{"formula": "molybdenum oxide trifluoride", "sg": "Cm", "xc": "r²SCAN+U+rVV10", "average phonon frequency of the Mo atoms [1/cm]": 277, "average phonon frequency of the O atoms [1/cm]": 475, "average phonon frequency of the F atoms [1/cm]": 314}
{"formula": "Tl2MnGeTe4", "sg": "I-42m", "xc": "r²SCAN+rVV10", "mean phonon frequency [1/cm]": 94, "θD (from mean phonon frequency) [K]": 181, "largest phonon band gap [1/cm]": 24, "vibrational zero-point energy [meV per atom]": 17.6, "cV(298 K) [J g⁻¹ K⁻¹]": 0.186}
{"formula": "(C6H8N4)I2", "sg": "C2/m", "xc": "r²SCAN+rVV10", "average phonon frequency of the C atoms [1/cm]": 884, "average phonon frequency of the H atoms [1/cm]": 1639, "average phonon frequency of the N atoms [1/cm]": 795, "average phonon frequency of the I atoms [1/cm]": 60}
{"formula": "zirconium lead oxide Zr5Pb3O", "sg": "P63/mcm", "xc": "DFT-r2SCAN", "average phonon frequency of the Zr atoms [1/cm]": 152, "average phonon frequency of the Pb atoms [1/cm]": 105, "average phonon frequency of the O atoms [1/cm]": 243}